First-principles data

| Compound | Space group | System | Theory | Remark | Result |
|---|---|---|---|---|---|
| RuWO5 | Pmma | (100)-oriented surface, d_slab = 9.6 Å | r2SCAN | - | vacuum work function 4.53 eV |
| NiPS | P21/c | - | HSE06 | - | calculated electronic band gap 0.00 eV |
| Co | P6/mmm | (0001)-oriented surface, d_slab = 6.4 Å | r2SCAN | - | electronic density of states near the Fermi level (within about 0.2 eV) 0.917 states/eV per atom; spin polarisation in the vicinity of the Fermi level -77.49 %; highest spin moment of any atom 2.043 Bohr magnetons; M_orb for the most magnetic atomic species 0.073 Bohr magnetons |
| Co2Ni3Cu2 | Cm | - | BLYP | doubtful: it includes the strain energy of another functional's geometry | formation enthalpy 0.11 eV per atom |
| GeI2 | P63mc | two-dimensional (2D) nanosheet, 1-layer-thick film | rev-vdW-DF2 | - | electron band mass 0.25 m_e |
| Ge6SSe3Te2 | P1 | - | PBEsol | - | lattice parameter a 4.073 Å; unit cell dimension b 7.937 Å; length of lattice vector c 8.928 Å |
| BaAlGa3O7 | P63 | - | PBEsol | - | longitudinal acoustic velocity (polycrystalline average) 6.677 km/s; transverse sound velocity v_t of the polycrystalline aggregate 3.643 km/s; Debye characteristic temperature from elastic data 522.5 K |
| Ti3Sb | I4/mcm | - | LDA | doubtful: it includes the strain energy of another functional's geometry | formation enthalpy -0.37 eV per atom |
| Sn2TiPtS4Te4 | Cm | - | r2SCAN | - | formation enthalpy -0.51 eV per atom |
| ordered WS1.5Te0.5 | Cm | - | optB86b-vdW | - | electron band mass 0.51 m_e |
| ZrNi2Cu | I4/mmm | neutral Vac_Zr defect, 32 atoms per supercell | SOGGA | - | electronic density of states near the Fermi level (within about 0.4 eV) 0.522 states/eV per atom |
| LaCr6S8 | R-3 | - | revTPSS | - | electronic density of states near the Fermi level (within about 0.4 eV) 0.445 states/eV per atom |